| Crystal | System | Functional | Remark | Activation energy relative to the separately adsorbed reactants [eV] |
|---|---|---|---|---|
| the reaction CH3* + O* → CH2* + OH* on Ru(0001) | - | r2SCAN+rVV10//rev-vdW-DF2 | the same calculation in rev-vdW-DF2 missed its lab check | 1.58 |
| the reaction Zn(C2H5)2F* + MoOF3* → MoO(C2H5)F3* + Zn(C2H5)F* on Mo(110) | - | r2SCAN+rVV10//rev-vdW-DF2 | the same calculation in rev-vdW-DF2 missed its lab check; a bond is so stretched that an adsorbate may be little more than its pieces; the barrier may be far too high, as the path may not begin at the reactant's lowest pose; only an estimate, as no saddle converged | 1.25 |
| reaction Co(Cp)* + O* → Co* + cyclo[CH(O)CHCHCHCH]* on Co(0001) | - | RPBE//rev-vdW-DF2 | the saddle is only one stage's, and another may be higher; a lower path, on which other bonds change too, may exist; DFT didn't follow the whole path | 3.04 |
| the reaction cyclo[C(O)CCHCHCHCHCHCH]* + O* → cyclo[C(O)CCCHCHCHCHCH]* + OH* on Cu(111) | - | optB88-vdW//rev-vdW-DF2 | the same calculation in rev-vdW-DF2 missed its lab check | 1.26 |
| reaction Nb(N(CH3)2)5* + H* → Nb(N(CH3)2)4* + HN(CH3)2* on Si-terminated NbSi2(10-12) | - | r2SCAN+rVV10//rev-vdW-DF2 | the same calculation in rev-vdW-DF2 missed its lab check; the saddle is only one stage's, and another may be higher; DFT didn't follow the whole path | 0.45 |
| SiH4* + F* → SiH3* + HF* on Si-terminated Mo3Si(110) | - | rev-vdW-DF2 | this method missed its lab check | 1.66 |
| reaction Ta(N(CH3)2)2(NH2)* + H* → Ta(N(CH3)2)(NH2)* + HN(CH3)2* on N-terminated ε-TaN(10-11) | - | r2SCAN+rVV10//rev-vdW-DF2 | the same calculation in rev-vdW-DF2 missed its lab check; the saddle is only one stage's, and another may be higher; DFT didn't follow the whole path | 2.50 |
| reaction Rh(C2H4)2(Cp)* + H* → Rh(C2H4)2* + CpH* on Al/Rh-terminated RhAl(110) | - | rev-vdW-DF2 | this method missed its lab check; the path may rise further; only an estimate, as no saddle converged | 1.20 |
| NH3* + I* → NH2* + HI* on Al-terminated Al3Ta(110) | - | optB88-vdW//rev-vdW-DF2 | the same calculation in rev-vdW-DF2 missed its lab check; a lower minimum lies just before the saddle | 1.41 |
| reaction MoOCl4* + SiH3* → MoOCl3* + SiH3Cl* on the Si-terminated Mo5Si3(110) surface | - | r2SCAN+rVV10//rev-vdW-DF2 | the same calculation in rev-vdW-DF2 missed its lab check; further bonds break past the saddle | 1.70 |
| NH_ads + O_ads -> OH_ads + N_ads on NiAl(110) (mixed Al/Ni-terminated) | - | r2SCAN+rVV10//rev-vdW-DF2 | the same calculation in rev-vdW-DF2 missed its lab check | 1.82 |
| surface reaction SiH4_ads + Cl_ads → SiH3_ads + HCl_ads on Si-terminated tetragonal MoSi2(112) | - | optB88-vdW//rev-vdW-DF2 | the same calculation in rev-vdW-DF2 missed its lab check | 1.56 |
| TiHBr3* + H* → TiBr3* + H2* on Al-terminated Al3Ti(110) | - | RPBE//rev-vdW-DF2 | the saddle is only one stage's, and another may be higher; DFT didn't follow the whole path | 0.79 |
| the reaction CH3C(CH2)NC* + O* → CH3C(CH)NC* + OH* on Ni(111) | - | rev-vdW-DF2 | this method missed its lab check | 1.09 |
| reaction Co(Cp)* + H* → Co* + CpH* on Co/Si-terminated CoSi(100) | - | r2SCAN+rVV10//rev-vdW-DF2 | the same calculation in rev-vdW-DF2 missed its lab check; the energy of spin polarization is rev-vdW-DF2's; may be too high, as its change with spin is borrowed; the saddle is only one stage's, and another may be higher; DFT didn't follow the whole path; the slab's lower magnetic state isn't used | 3.36 |
| reaction TaBr5* + SiH3* → TaBr4* + SiH3Br* on the Si-terminated TaSi2(10-12) surface | - | RPBE//rev-vdW-DF2 | a lower path, on which other bonds change too, may exist; the barrier may be far too high, as the path may not begin at the reactant's lowest pose; only an estimate, as no saddle converged | 1.53 |
| Zn(C2H5)2F_ads + WF5_ads → W(C2H5)F5_ads + Zn(C2H5)F_ads over W(110) | - | r2SCAN+rVV10//rev-vdW-DF2 | the same calculation in rev-vdW-DF2 missed its lab check; an adsorbate has partly split; a reactant or product has no intact minimum; further bonds break past the saddle | 1.20 |
| reaction Ir(acac)(CO)2* + O* → Ir(acac)(CO)* + CO2* on Ir(211) | acac: acetylacetonate | r2SCAN+rVV10//rev-vdW-DF2 | the same calculation in rev-vdW-DF2 missed its lab check; only an estimate, as no saddle converged | 1.99 |
| the reaction CH2CO* + O* → CHCO* + OH* on Rh(111) | - | RPBE//rev-vdW-DF2 | a lower path, on which other bonds change too, may exist | 1.32 |
| the reaction Ir(CH3)F5* + H* → IrF5* + CH4* on Al/Ir-terminated IrAl(110) | - | rev-vdW-DF2 | this method missed its lab check; only an estimate, as no saddle converged | 1.24 |
| reaction RuCl4* + Si* → RuCl3* + SiCl* on Ru/Si-terminated CsCl-type RuSi(110) | - | r2SCAN+rVV10//rev-vdW-DF2 | the same calculation in rev-vdW-DF2 missed its lab check; the barrier may be too low, as DFT didn't follow the whole path | 0.46 |
| SiF* + H* → HF* + Si* step on the Si-terminated (111) facet of NiSi2 | - | rev-vdW-DF2 | this method missed its lab check | 1.75 |